Calculated properties

| Compound | Case | Functional | Remark | BE(Co 2p3/2) relative to the Fermi edge with single-line experimental calibration [eV] |
|---|---|---|---|---|
| bare Co(0001) | surface Co atom (bonded to 9 Co, and to C and Al of the adsorbate; 0.1 Å above the adsorbate-free surface's top heavy atom) beside intact adsorbed AlMe2Cl, coverage 1.19 per nm² | r²SCAN ΔSCF on r²SCAN+rVV10 geometries | its lab check passed, but had no case like this; partly dissociated, with a bond stretched by over 18%; its calibration, in a metal, may not carry over; at best metastable, as a reacted form is lower; about the mean of a spin-split line | 778.40 |